DFT results

| formula | space group | system | functional | remark | ionization potential (IP) [eV] |
|---|---|---|---|---|---|
| WSTe | - | sheet | r²SCAN+rVV10 | doubtful | 5.93 |
| Rb2ReI6 | Fm-3m | (111) surface, 6.5 Å film | PBEsol | not the ground state | 5.36 |
| P | P-3m1, no. 164 | sheet, layer count 3 | HSEsol | - | 5.74 |
| LiSnBr₃ | P2₁/m, no. 11 | (010)-oriented surface, 8.6 Å thick | r²SCAN | - | 6.44 |
| In₂Ga₃As₂Sb₃ | Imm2, no. 44 | (100)-oriented surface, 4.3 Å thick | HISS | - | 5.28 |
| Sr₄SbTe₂Cl | I4/mmm, no. 139 | (100)-oriented surface, 6.5 Å thick | PBEsol+D3(BJ) | - | 3.65 |
| In₃Al₂Sb₅ | Imm2, no. 44 | (100)-oriented surface, 9.0 Å thick | TASK | - | 4.91 |
| FrLiHgSe₂ | I-4m2, no. 119 | (100)-oriented surface, 8.8 Å thick | HSE06 | - | 5.45 |
| Ba₄AgGe | C2/c, no. 15 | (001)-oriented surface, 6.2 Å thick | MGGAC | - | 2.52 |
| CaZnSbH | R-3m, no. 166 | (11-20)-oriented surface, 10.8 Å thick | HISS+SOC | - | 4.59 |
| Ga₅P₄Sb | Cm, no. 8 | (010)-oriented surface, 5.9 Å thick | HSE12 | - | 5.78 |
| CsCaBr₃ | Cmcm, no. 63 | (100)-oriented surface, 8.6 Å thick | HSE12s | - | 6.70 |